Simulation summary

Calculations on ZnCrO4 in Cmcm with r²SCAN yield a G-modulus of 43 GPa and a modulus of elasticity of 109 GPa.
With r2SCAN+rVV10, we obtain for monoclinic K2(SeH)Br in P21/m a total magnetic moment per atom of 0.0 Bohr magnetons per atom.
Calculations on Cd3Mo(H2PO3)8·4H2O in P1 with r2SCAN+rVV10 (remark: the magnetic order is undecided) yield a maximum on-site magnetic moment of 2.23 Bohr magnetons, a volume magnetization μ_0M of 0.07 T and an energy gain of the FM state over the most stable alternative spin configuration of 0.0 meV per magnetic atom.
With HSE, we obtain for NiSnF4 in C2/c an E_f of -2.3 eV per atom.
Calculations on orthorhombic SrPbGeO4 in P212121 with DD-RSH-CAM with spin-orbit coupling yield a calculated E_gap of 5.7 eV.
Calculations on orthorhombic LaGe2 in Cmmm with r²SCAN yield a mass per unit volume of 6.33 g cm⁻³, an energy relative to the most stable decomposition products of 103 meV atom⁻¹, an atomisation energy per atom of 4.55 eV per atom and a DOS(E_F) of 0.57 per eV per atom. In experiments on LaGe2 (α-ThSi2 type, I41/amd), the density is 7.059 g/cm³ (pycnometric).
With r2SCAN+rVV10, we obtain for the (110) surface of SrHgSiSe4 in Ama2 an ionization potential of 5.8 eV.
Calculations on monoclinic double perovskite Sr2YbNbO6 with r2SCAN+rVV10 (remark: the magnetic order is undecided) yield a total magnetic moment per atom of 0.1 Bohr magnetons per atom.
With RPBE, we obtain for a (110)-oriented cubic Bi12NiO20 surface in I23 (remark: relaxed again to a volume 10% larger than its try's) a H adsorption energy (RPBE) of -1.66 eV, a CH3 adsorption energy using the revised PBE functional of Hammer, Hansen and Nørskov of -0.06 eV and a RPBE adsorption energy of H relative to that of CH3 of -1.60 eV.
With r²SCAN, we obtain for L21 ScNi2Ga a square root of the Fermi-surface average of v_F² of 5.09 10⁵ m/s, an a-axis plasma frequency of 5.39 eV, a plasma frequency ω_p along b of 5.39 eV and an ω_p (E ∥ c) of 5.39 eV.
Calculations on Sr6PbO8 in Fm-3m with HSE yield a V/N of 18 Å³ per atom.
Calculations on AgC4N3 in Ima2 with DD-r2SCANH with spin-orbit coupling yield a calculated E_gap of 6.0 eV.